## silicon-I, manganese interstitial defect, charge +2, spin 5/2, about Td symmetry, nucleus: Si with 4 Si at 2.36 to 2.43 Å and 1 Mn at 2.77 Å, 2.77 Å from the atom with the most spin, mean of 6 alike
r2SCAN on HSE06 geometries results
site spin magnetisation (Voronoi-cell integration): 0.045 electrons